When rock-salt LaSe (Fm-3m) (r2SCAN structure) is calculated with LAK + Boltzmann transport with a constant relaxation time (remark: the same calculation in r2SCAN missed its lab check on Hall coefficients for a constant mean free path; without dispersion, so weakly bound layers or chains may lie too far apart), the ordinary weak-field Hall coefficient at 295 K (negative if electron-like) is -3.14 ×10⁻¹⁰ m³/C.
When the gas-phase fragmentation [V(NH<sub>2</sub>)<sub>3</sub>]⁺ → [V(NH<sub>2</sub>)<sub>2</sub>]⁺ + NH<sub>2</sub> is calculated with ωB97M-V//ωB97X-D3(BJ) (remark: not checked against measurements), the dissociation energy at 0 K is 3.33 eV.
When the gas-phase dissociation WOCl4(PMe3) → WOCl3(PMe3) + Cl is calculated with ωB97M-V//ωB97X-D3(BJ) (remark: not checked against measurements), the bond dissociation energy at 0 K is 2.06 eV.
When the reaction O-H* + SiMe(OMe)3 → O-SiMe(OMe)2* + MeOH (first ligand exchange) on hydroxylated α-cristobalite SiO<sub>2</sub>(101) with 4.9 single silanols per nm² (1.63 nm² cell) is calculated with r²SCAN+rVV10, the Bader charge of the reacting Si atom at the transition state is 3.23 e.